Calculated properties

Task: estimate the DFT-r2SCAN result for a (31-1)-oriented surface of scandium titanium nitride (ScTiN2) (space group #12) (slab: large).
Answer: r²SCAN adsorption energy of H 0.29 eV, r2SCAN Ead(OH) -1.13 eV and r²SCAN adsorption energy difference ΔE_H − ΔE_OH 1.42 eV